Simulation summary

At the r2SCAN+rVV10 level, Cs2 Se4 Te1 (space group C2/m, No. 12) shows an electron density-of-states effective mass of 0.64 m_0, a minimum directional electron effective mass of 0.30 m_0, a heaviest principal electron mass of 1.68 m_0, an energy separation to the next conduction band at the CBM of 0.94 eV, a hole DOS mass of 2.73 m_0 and a hole effective mass in the lightest direction of 0.54 m_0.
According to r2SCAN, Ag2PdCl6 (space group P-31m) has an electron density-of-states effective mass of 2.732 m_0, a minimum directional electron effective mass of 0.496 m_0, a heaviest principal electron mass of 1.157 m_0, an energy separation to the next conduction band at the CBM of 0.09 eV, a hole DOS mass of 1.687 m_0 and a hole effective mass in the lightest direction of 0.946 m_0.
At the r2SCAN+rVV10 level, C5H4 (space group C2/m, No. 12) shows an electron density-of-states effective mass of 0.90 m_0, a minimum directional electron effective mass of 0.36 m_0, a heaviest principal electron mass of 1.88 m_0, an energy separation to the next conduction band at the CBM of 1.97 eV, a hole DOS mass of 1.25 m_0 and a hole effective mass in the lightest direction of 0.23 m_0.
According to r2SCAN+rVV10, H1 Na2 Sb1 Sr1 (space group P4/mbm, No. 127) has an electron density-of-states effective mass of 0.73 m_0, a minimum directional electron effective mass of 0.39 m_0, a heaviest principal electron mass of 0.45 m_0, an energy separation to the next conduction band at the CBM of 0.00 eV, a hole DOS mass of 0.91 m_0 and a hole effective mass in the lightest direction of 0.26 m_0.
According to r2SCAN+rVV10, Be2 Br2 I4 Zn1 (space group P4_2/m, No. 84) has an electron density-of-states effective mass of 1.24 m_0, a minimum directional electron effective mass of 0.69 m_0, a heaviest principal electron mass of 2.02 m_0, an energy separation to the next conduction band at the CBM of 0.07 eV, a hole DOS mass of 6.88 m_0 and a hole effective mass in the lightest direction of 1.62 m_0.
At the r2SCAN level, Co1 O3 Sr2 (space group C2/m, No. 12) shows an electron density-of-states effective mass of 4.99 m_0, a minimum directional electron effective mass of 1.31 m_0, a heaviest principal electron mass of 21.1 m_0, an energy separation to the next conduction band at the CBM of 0.74 eV, a hole DOS mass of 5.51 m_0 and a hole effective mass in the lightest direction of 4.33 m_0.
At the r2SCAN level, Na3SbS3 (space group P213) shows an electron density-of-states effective mass of 4.91 m_0, a minimum directional electron effective mass of 1.18 m_0, a heaviest principal electron mass of 1.18 m_0, an energy separation to the next conduction band at the CBM of 0.00 eV, a hole DOS mass of 17.01 m_0 and a hole effective mass in the lightest direction of 6.45 m_0.
At the r2SCAN level, α-NaFeO2-type SrHfN2 shows an electron density-of-states effective mass of 0.77 m_0, a minimum directional electron effective mass of 0.28 m_0, a heaviest principal electron mass of 0.30 m_0, an energy separation to the next conduction band at the CBM of 4.79 eV, a hole DOS mass of 0.94 m_0 and a hole effective mass in the lightest direction of 0.42 m_0.
At the r2SCAN level, Pb2GaTaO6 (space group R3) shows an electron density-of-states effective mass of 0.78 m_0, a minimum directional electron effective mass of 0.35 m_0, a heaviest principal electron mass of 0.35 m_0, an energy separation to the next conduction band at the CBM of 0.88 eV, a hole DOS mass of 1.63 m_0 and a hole effective mass in the lightest direction of 0.65 m_0.
According to r2SCAN+rVV10, Cs2AgAuBr6 (space group I4/mmm) has an electron density-of-states effective mass of 2.13 m_0, a minimum directional electron effective mass of 0.25 m_0, an energy separation to the next conduction band at the CBM of 3.30 eV, a hole DOS mass of 0.96 m_0, a hole effective mass in the lightest direction of 0.29 m_0 and a mh* along the heaviest direction of 0.48 m_0.
At the r2SCAN+rVV10 level, barium titanium sulfide (space group P6_3mc, No. 186) shows an electron density-of-states effective mass of 0.64 m_0, a minimum directional electron effective mass of 0.59 m_0, a heaviest principal electron mass of 0.96 m_0, an energy separation to the next conduction band at the CBM of 1.21 eV, a hole DOS mass of 0.74 m_0 and a hole effective mass in the lightest direction of 0.60 m_0.
According to r2SCAN+rVV10, Y2CI2 (space group P-3m1) has an electron density-of-states effective mass of 1.75 m_0, a minimum directional electron effective mass of 0.36 m_0, a heaviest principal electron mass of 3.20 m_0, an energy separation to the next conduction band at the CBM of 3.35 eV, a hole DOS mass of 1.53 m_0 and a hole effective mass in the lightest direction of 0.59 m_0.
According to r2SCAN+rVV10, manganese(III) chloride (space group Cc, No. 9) has an electron density-of-states effective mass of 14.99 m_0, a minimum directional electron effective mass of 7.15 m_0, a heaviest principal electron mass of 17.1 m_0, an energy separation to the next conduction band at the CBM of 0.05 eV, a hole DOS mass of 4.13 m_0 and a hole effective mass in the lightest direction of 1.55 m_0.
At the r2SCAN+D4 level, Br1 Cu1 Hg1 S1 (space group Pmc2_1, No. 26) shows an electron density-of-states effective mass of 0.29 m_0, a smallest splitting between the lowest and next conduction bands near the conduction band minimum of 0.66 eV, a minimum directional electron effective mass of 0.23 m_0, a heaviest principal electron mass of 0.43 m_0, an energy separation to the next conduction band at the CBM of 0.77 eV and a hole DOS mass of 3.49 m_0.
According to r2SCAN, O5 Ti2 Tl2 (space group C2/m, No. 12) has an electron density-of-states effective mass of 0.89 m_0, a minimum directional electron effective mass of 0.46 m_0, a heaviest principal electron mass of 0.76 m_0, an energy separation to the next conduction band at the CBM of 0.98 eV, a hole DOS mass of 5.37 m_0 and a hole effective mass in the lightest direction of 1.01 m_0.
At the r2SCAN level, Be1 Ge1 N2 (space group P-4m2, No. 115) shows an electron density-of-states effective mass of 0.49 m_0, a minimum directional electron effective mass of 0.32 m_0, a heaviest principal electron mass of 0.89 m_0, an energy separation to the next conduction band at the CBM of 0.13 eV, a hole DOS mass of 1.04 m_0 and a hole effective mass in the lightest direction of 0.78 m_0.
At the r2SCAN+rVV10 level, Br2 I1 Tl3 (space group Cmcm, No. 63) shows an electron density-of-states effective mass of 0.72 m_0, a minimum directional electron effective mass of 0.31 m_0, a heaviest principal electron mass of 0.37 m_0, an energy separation to the next conduction band at the CBM of 0.50 eV, a hole DOS mass of 1.32 m_0 and a hole effective mass in the lightest direction of 0.34 m_0.
At the r2SCAN level, Sr2BiTaO6 (space group P21/c) shows an electron density-of-states effective mass of 0.56 m_0, a minimum directional electron effective mass of 0.52 m_0, a heaviest principal electron mass of 0.71 m_0, an energy separation to the next conduction band at the CBM of 0.25 eV, a hole DOS mass of 1.03 m_0 and a hole effective mass in the lightest direction of 0.48 m_0.
According to r2SCAN+rVV10, cubic potassium hexabromopalladate(IV) has an electron density-of-states effective mass of 0.83 m_0, a minimum directional electron effective mass of 0.418 m_0, a heaviest principal electron mass of 0.418 m_0, an energy separation to the next conduction band at the CBM of 1.29 eV, a hole DOS mass of 5.384 m_0 and a hole effective mass in the lightest direction of 1.31 m_0.
According to r2SCAN, Mn2ThSe4 (space group I422) has an electron density-of-states effective mass of 1.17 m_0, a minimum directional electron effective mass of 1.18 m_0, a heaviest principal electron mass of 1.29 m_0, an energy separation to the next conduction band at the CBM of 0.72 eV, a hole DOS mass of 0.72 m_0 and a hole effective mass in the lightest direction of 0.55 m_0.
At the r2SCAN+D4 level, S4 W1 (space group C2, No. 5) shows an electron density-of-states effective mass of 1.57 m_0, a smallest splitting between the lowest and next conduction bands near the conduction band minimum of 0.01 eV, an energy separation to the next conduction band at the CBM of 0.01 eV, a hole DOS mass of 1.93 m_0, a closest approach in energy of the top valence band to the next lower band around the VBM of 0.30 eV and a hole effective mass in the lightest direction of 1.11 m_0.
According to r2SCAN, Ge1 Pb1 S4 Sn2 (space group Pmc2_1, No. 26) has an electron density-of-states effective mass of 0.79 m_0, a minimum directional electron effective mass of 0.34 m_0, a heaviest principal electron mass of 0.60 m_0, an energy separation to the next conduction band at the CBM of 0.38 eV, a hole DOS mass of 0.74 m_0 and a hole effective mass in the lightest direction of 0.52 m_0.
According to r2SCAN+rVV10, Ac2CCl2 (space group R-3m) has an electron density-of-states effective mass of 2.10 m_0, a minimum directional electron effective mass of 0.47 m_0, a heaviest principal electron mass of 4.59 m_0, an energy separation to the next conduction band at the CBM of 2.77 eV, a hole DOS mass of 6.57 m_0 and a hole effective mass in the lightest direction of 1.42 m_0.
At the r2SCAN level, LiCa3Ag2P3 (space group Amm2) shows an electron density-of-states effective mass of 0.23 m_0, a minimum directional electron effective mass of 0.19 m_0, a heaviest principal electron mass of 0.38 m_0, an energy separation to the next conduction band at the CBM of 0.75 eV, a hole DOS mass of 0.33 m_0 and a hole effective mass in the lightest direction of 0.13 m_0.
At the r2SCAN+rVV10 level, GaSeBr (space group Pnma) shows an electron density-of-states effective mass of 0.31 m_0, a minimum directional electron effective mass of 0.21 m_0, a heaviest principal electron mass of 0.41 m_0, an energy separation to the next conduction band at the CBM of 0.60 eV, a hole DOS mass of 2.98 m_0 and a hole effective mass in the lightest direction of 0.57 m_0.
According to r2SCAN+rVV10, SnWO4 (space group Pnna) has an electron density-of-states effective mass of 3.74 m_0, a minimum directional electron effective mass of 0.85 m_0, a heaviest principal electron mass of 17.31 m_0, an energy separation to the next conduction band at the CBM of 0.05 eV, a hole DOS mass of 4.47 m_0 and a hole effective mass in the lightest direction of 1.82 m_0.
According to r2SCAN, Ga2 In1 Lu1 O6 (space group Pna2_1, No. 33) has an electron density-of-states effective mass of 0.31 m_0, a minimum directional electron effective mass of 0.30 m_0, a heaviest principal electron mass of 0.32 m_0, an energy separation to the next conduction band at the CBM of 2.02 eV, a hole DOS mass of 13.63 m_0 and a hole effective mass in the lightest direction of 6.79 m_0.
According to r2SCAN, SrPbS2 (space group I41/amd) has an electron density-of-states effective mass of 1.05 m_0, a minimum directional electron effective mass of 0.23 m_0, a heaviest principal electron mass of 1.62 m_0, an energy separation to the next conduction band at the CBM of 0.02 eV, a hole DOS mass of 1.73 m_0 and a hole effective mass in the lightest direction of 0.25 m_0.
At the r2SCAN+rVV10 level, Ga1 In1 S5 Zn3 (space group R3m, No. 160) shows an electron density-of-states effective mass of 1.84 m_0, a minimum directional electron effective mass of 0.61 m_0, a heaviest principal electron mass of 2.64 m_0, an energy separation to the next conduction band at the CBM of 0.65 eV, a hole DOS mass of 3.50 m_0 and a hole effective mass in the lightest direction of 0.39 m_0.
According to r2SCAN+rVV10, CsSb2I7 (space group Fmm2) has an electron density-of-states effective mass of 0.40 m_0, a minimum directional electron effective mass of 0.14 m_0, a heaviest principal electron mass of 2.81 m_0, an energy separation to the next conduction band at the CBM of 0.22 eV, a hole DOS mass of 0.55 m_0 and a hole effective mass in the lightest direction of 0.28 m_0.
At the r2SCAN+rVV10 level, I4 Mg1 Mn1 (space group R-3m, No. 166) shows an electron density-of-states effective mass of 4.33 m_0, a minimum directional electron effective mass of 0.96 m_0, an energy separation to the next conduction band at the CBM of 0.31 eV, a hole DOS mass of 2.73 m_0, a hole effective mass in the lightest direction of 0.92 m_0 and a splitting between the top two valence bands at the VBM of 0.46 eV.
According to r2SCAN, As2 Mn1 Sr1 Zn1 (space group P3m1, No. 156) has an electron density-of-states effective mass of 1.63 m_0, a minimum directional electron effective mass of 0.52 m_0, a heaviest principal electron mass of 3.20 m_0, an energy separation to the next conduction band at the CBM of 0.25 eV, a hole DOS mass of 0.57 m_0 and a hole effective mass in the lightest direction of 0.27 m_0.